* Fe2Co (space group Fmmm), (001) face, 6.0 Å film: DFT (PBE) DOS within ~0.2 eV of EF 0.995 states/eV per atom, DOS spin polarization near EF -64.77 %, largest local spin magnetic moment μ_spin 2.708 μB
* Ta2VN3 (space group P-62m), (10-11) face, 7.2 Å film: DFT (PBE) DOS within ~0.2 eV of EF 0.484 states/eV per atom